Calculations on the reaction FC6H4NH2 → C6H5FN* + H* (by N-H scission) on OH-terminated amorphous Al2O3 (7.2 OH nm⁻²) (simulation cell cross-section 1.11 nm²) with r²SCAN+rVV10 (remark: one patch of a glass that a learned potential made; the slab has a lower form) yield a net Bader charge of the reacting O atom at the TS of -1.59 e, a net Bader charge of the reacting Al atom at the TS of 2.58 e, a net Bader charge of the reacting N atom at the TS of -1.42 e and a net Bader charge of the reacting H atom at the TS of 0.57 e. With RPBE//rev-vdW-DF2, we obtain for the reaction Ti(CH3NCH2)* → Ti* + CH3NCH2* on Al-terminated Al3Ti(110) a barrier height from the adsorbed reactant to the transition state of 1.50 eV. With DFT (r2SCAN), we obtain for the nitrogen-nitrogen pair (N_i–N_i) in monoclinic HfO2 (P21/c, #14) (O site (3 × Hf, 2.04–2.14 Å), q = -2) an O Bader charge (one atom, 1.5 Å from the defect center) of -1.29 e, a Hf Bader charge (one atom, 1.9 Å from the defect center) of 2.58 e, a Hf Bader charge (one atom, 2.0 Å from the defect center) of 2.62 e, a Hf Bader charge (one atom, 2.3 Å from the defect center) of 2.60 e, an O Bader charge (one atom, 2.6 Å from the defect center) of -1.34 e and an O Bader charge (one atom, 2.7 Å from the defect center) of -1.25 e. With a collision-limit estimate on PBE0-D3(BJ), we obtain for the gas-phase reaction BiMe2(NMe2) → BiMe2 + NMe2 (remark: not checked against measurements) a log10 of the upper limit to the high-pressure-limit rate constant (s⁻¹) at 200 °C of 0.3, a log10 of the upper limit to the high-pressure-limit rate constant (s⁻¹) at 300 °C of 3.6 and a log10 of the upper limit to the high-pressure-limit rate constant (s⁻¹) at 400 °C of 5.8. With HSE06 on r²SCAN+rVV10 geometries, we obtain for α-PbO2-type TiO2 with 1 Sc and 1 Sb both substituting for Ti per 8 formula units (stress-free, lowest-energy arrangement identified) (remark: the same calculation in r2SCAN+rVV10 missed its lab check; these methods wrongly put other TiO2 phases below rutile; the α-PbO2-type cell's phonons weren't tested) a ΔE vs. rutile of -0.6 meV per formula unit. Calculations on a complex of added H and an N dangling bond (two Si nearest neighbors) in the vicinity of the Si3N4/Si(001) interface (3.1 Å into the a-Si3N4 from interface 1) with DFT (r2SCAN) (remark: one site in one model; a lower structure may be missing; not checked against measurements) yield a binding energy (positive if bound) relative to interstitial H 4.3 Å into the amorphous Si3N4 (Fermi level at the VBM of Si) of 1.68 eV, a binding energy (positive if bound) relative to interstitial H 4.3 Å into the amorphous Si3N4 (Fermi level at mid-gap of Si) of 1.68 eV and a binding energy (positive if bound) relative to interstitial H 4.3 Å into the amorphous Si3N4 (Fermi level at the CBM of Si) of 1.68 eV. Calculations on a freestanding 1.79 nm (110) film of cubic W (Im-3m, #229) (8 ML, T = 300 K, I ∥ [1-1-1]) with RPBE on rescaled r²SCAN geometries (remark: not checked against measurements) yield a ballistic Landauer conductance per width of 24.1 G₀/nm, a ballistic conductance per unit cross-sectional area of 1.03 ×10¹⁵ S/m², a Sharvin conductance per unit area relative to the bulk value of 1.20 and a (σ/τ)/(σ/τ)_bulk at equal constant τ of 0.980. Calculations on interstitial H in amorphous InGaZnO4 of low density (5.24 g/cm³) (charge -1, with H bonded to Zn at 1.69 Å, Zn at 1.81 Å, and 2.65 Å from the nearest O) with DFT (r2SCAN) (remark: a learned potential made the glass; this method's wavenumbers just missed their lab check) yield a highest-frequency H vibrational mode (harmonic) of 1424 cm^-1 and a net Bader charge of H of -0.44 e. With r²SCAN+rVV10, we obtain for AlCl3 adsorbed on GaN(10-10), with one OH on each top Ga and one H on each top N (coverage 1.01 per nm², intact) (remark: at best metastable, as a reacted form is lower in r2SCAN+rVV10) a slab deformation energy of 0.67 eV, an E_def(adsorbate) of 0.53 eV, an interaction energy between the deformed adsorbate and the deformed surface of -3.63 eV, a nonlocal dispersion component of E_ads of -0.37 eV, an adsorption-induced change in zero-point energy of 0.03 eV and a largest harmonic wavenumber of the adsorbed species of 557 cm^-1. With transition-state theory on rev-vdW-DF2//r²SCAN+rVV10, we obtain for the etch step (*Ge)2(*GeCl)SiCl + HCl(g) → (*Ge)2SiCl2 + *GeHCl (HCl breaking the Si-Ge dimer bond; Ge in place of three of the site's Si neighbours) on Si(100)-(2×1) surface with every surface dimer terminated by one Cl per atom (1.18 nm^2 surface supercell) (remark: r2SCAN+rVV10 missed its lab check on barriers) a log10 of the rate per vacant site in s⁻¹ for barrier crossing from the gas phase, 1 Torr and 25 °C of -21.6, a log10 of the rate per vacant site in s⁻¹ for barrier crossing from the gas phase, 1 Torr and 250 °C of -11.2, a log10 of the rate per vacant site in s⁻¹ for barrier crossing from the gas phase, 1 Torr and 600 °C of -5.6, a log10 of the rate constant (s⁻¹) from the adsorbed state at 25 °C of -14.9 and a log10 of the rate constant (s⁻¹) from the adsorbed state at 250 °C of -3.7. Calculations on GaMe3 adsorbed on α-cristobalite SiO2(101) with 4.9 single silanols per nm² (0.61 intact molecules per nm²) with ωB97M-V//r²SCAN+rVV10 (remark: the same calculation in r2SCAN+rVV10 missed its lab check) yield an E_slab+ads − E_slab − E_ads,free of -0.79 eV. With transition-state theory on ωB97M-V//r²SCAN+rVV10, we obtain for the reaction CHO2* + H2 → HCOOH + H* at a full inhibitor layer of HCOOH (bound by HCOOH + NH2* → CHO2* + NH3; 4.3 per nm²) on amorphous Si3N4 with 4.3 NH2 and 4.3 NH per nm² (1.16 nm² cell, gas at 10 Pa) (remark: r2SCAN+rVV10 missed its lab check on layers' densities and losses; its edge-sharing tetrahedra may be unusually reactive; one patch of a glass that a learned potential made; the slab has a lower form) an Arrhenius activation energy of the surface reaction starting from the adsorbed state at 250 °C of 2.20 eV, a log10 k_fwd (k_fwd in s⁻¹, adsorbed reactant) at 250 °C of -10.8, a log10 of the rate constant of the reverse reaction in s⁻¹ at 250 °C of 0.9 and a base-10 logarithm of the reactive sticking coefficient, 250 °C of -23.6. Calculations on N adatoms on the Si-terminated (011) surface of MnP-type RhSi (axes b < a < c) (cell cross-section 1.58 nm^2) with r²SCAN+rVV10//rev-vdW-DF2 (remark: not checked against measurements; the surface itself rearranges; at best metastable in rev-vdW-DF2; lies above a mixture of thinner and denser layers in rev-vdW-DF2; may be too high, as it was run without spin) yield an E_form per adsorbate (mean, 7.6 nm⁻², N2(g) reference) of 0.46 eV. Calculations on the carbon-hydrogen pair (C_N–H_i) in sinoite (Si2N2O) (charge -1, spin 1/2, about C1 symmetry, nucleus: Si with 1 O at 1.64 Å, 2 N at 1.73 to 1.74 Å and 1 C at 1.77 Å, 2.21 Å from the atom with the most spin) with r²SCAN on HSE06 geometries (remark: this charge is never the stable one) yield a spin-up minus spin-down electron count in the atom's Voronoi cell of 0.001 electrons. Calculations on nitrogen substituting for oxygen in monoclinic Ga2O3 (charge 0, spin 1/2, on the O site with 3 Ga at a mean 1.87 Å, about Cs symmetry, nucleus: O with 3 Ga at 1.84 to 1.95 Å, 2.95 Å from the atom with the most spin) with DD-PBE0 on HSE06 geometries yield an a_iso(¹⁷O) of -4.66 MHz, a ¹⁷O dipolar hyperfine coupling T (A∥ = a_iso + 2T) of -4.19 MHz, an e²qQ/h for ¹⁷O of 6.27 MHz and a spin-up minus spin-down electron count in the atom's Voronoi cell of 0.023 electrons. Calculations on the reaction WF6 → WF5* + F* (with one of the surface's OH pulled off it and onto the W in the product's settled form, so that the unit has no bond to the surface) on Cu2O(100) with 5.6 bridging OH per 100 Å² (model for the native oxide on copper) (A = 1.43 nm², P = 10 Pa) with transition-state theory on r²SCAN+rVV10 (remark: this method missed its lab check on sticking probabilities; a lower path may exist; with estimated vibrations) yield a log10(ν / s⁻¹) of the reaction out of the adsorbed state at 250 °C of 12.9 and a log10 k_fwd (k_fwd in s⁻¹, adsorbed reactant) at 250 °C of 6.6.